gaseous SiH3OO, name: silylperoxyl radical by ωB97M-V//ωB97X-D3(BJ) (remark: not checked against measurements) → VIE 10.59 eV, vertical EA 1.12 eV, adiabatic electron affinity EA_ad (anion undergoes rearrangement) 2.59 eV, vertical detachment energy of the rearranged anion 3.89 eV
amorphous SiO2 with 4.1 OH per 100 Å² of surface, reaction [C2F3O2]* + Ru(tmm)(CO)3 → [C2F3O2]Ru(tmm)(CO)2* + CO (Ru(tmm)(CO)3 = tricarbonyl(trimethylenemethane)ruthenium) at a full inhibitor layer of CF3COOH (bound by CF3COOH + OH* → C2O2F3* + H2O; 3.4 per nm²), less one molecule per cell,, cell footprint 1.45 nm² by HSE06-D3(BJ)//r2SCAN+rVV10 (remark: not checked against measurements; an unconfirmed saddle; one patch of a glass that a learned potential made; the slab has a lower form) → saddle-point energy relative to the isolated reactants 1.23 eV, energy barrier with respect to the adsorbed state 1.82 eV
Mo(C6H6)2/hydroxylated α-Al2O3(0001), bridging OH density 15.3 nm⁻², coverage 0.73 × 10¹⁴ cm⁻², molecular state by rev-vdW-DF2//r2SCAN+rVV10 (remark: not checked against measurements) → adsorption energy (negative if bound) -0.71 eV
InGaZnO4 with an amorphous structure, O atom (bonded to 1 In, 1 Ga and 1 Zn; to 1 In, 1 Ga and 2 Zn without the defect; 3.12 Å from the defect) at an O vacancy holding one H (charge +1; as H on metal; the missing O was bonded to 2 In and 1 Zn; nearest metals In at 2.1 Å, In at 2.1 Å, Zn at 2.3 Å, Ga at 2.9 Å and Zn at 3.1 Å) by LAK on r2SCAN geometries (remark: such values missed their lab check; a learned potential made the glass; the structure isn't a minimum in HSE06) → C_Q(¹⁷O) -2.94 MHz
InAs, substitutional Ta impurity at the In site (Ta_In) by r2SCAN+rVV10 → minimum Ta–As interatomic distance in charge state +1 2.52 Å, off-centre displacement of the Ta atom at charge +1 0.05 Å
a-Si3N4 with 4.3 NH2/nm² and 4.3 NH/nm², MoO2Cl2 adsorbed on a full inhibitor layer of butyltrihydroxysilane (bound by Si(nBu)(OH)3 + NH2* → SiC4H11O3* + NH3; 3.4 per nm²), lateral cell area 1.16 nm², under 10 Pa of gas by transition-state theory on r2SCAN+rVV10 (remark: not checked against measurements; one patch of a glass that a learned potential made; the slab has a lower form; with estimated vibrations) → log10 of the equilibrium fractional coverage by the intact molecule at 400 °C, ignoring reactions -9.4
unsupported (111) nanosheet comprising 3 cationic layers of orthorhombic Pca21-ZrO2, polar axis along c, 4 O per surface replaced by 2 F each, per 46 Å² cell by one-shot HSE06 on r2SCAN+rVV10 orbitals and geometries (remark: not checked against measurements; it may have no barrier to the lower form; only metastable; the k-mesh can miss a band edge) → EA (bulk band edge, positive polar face) 4.42 eV, E_vac − E_CBM(bulk) at the negative polar face 4.93 eV
CH3NC(ads) → CH3N(ads) + C(ads) on Mo(321) by optB88-vdW//rev-vdW-DF2 (remark: the same calculation in rev-vdW-DF2 missed its lab check) → reaction barrier measured from the adsorbed reactant 0.80 eV
an extra Cu atom in amorphous ZrSiO4, charge +1, Fermi level at mid-gap, mean over cells' lowest sites by PBEsol on r2SCAN geometries (remark: not checked against measurements; a learned potential made the glass) → solution energy relative to bulk Cu 0.46 eV, solution energy relative to a free copper atom -3.62 eV
bare Pt(111) surface, one impact of a neutral 6.8 eV Xe atom, angle to normal: 45°, impact parameters: 0.97 Å and 1.34 Å (two top-layer Pt atoms), slab temperature: 0 K, depth origin: topmost host atom, positive downward by r2SCAN molecular dynamics (remark: one trajectory, not a mean) → E_kin of the slab at 129 fs 0.78 eV, E_kin of the slab at 135 fs 1.10 eV, E_kin of the slab at 193 fs 1.12 eV, E_kin of the slab at 246.9 fs 0.76 eV, E_kin of the slab at 273.8 fs 0.87 eV, E_kin of the slab at 327.9 fs 1.37 eV
interstitial O in a stack of amorphous Al2O3 between TiN(001) electrodes, 1.9 Å from the electrode's outer plane at interface 1, 8.6×10¹³ per cm² by PBEsol (remark: one site in one model; the defect moves or rebonds away from this site; includes a wider rearrangement of the stack; not checked against measurements) → E_f(E_F,electrode) relative to molecular O2 -4.77 eV
gas-phase dissociative ionization e⁻ + AlMe2(OH) → AlMe2⁺ + OH + 2 e⁻ by B2GP-PLYP-D3(BJ)//ωB97X-D3(BJ) (remark: not checked against measurements) → thermochemical threshold E_th(0 K) 11.70 eV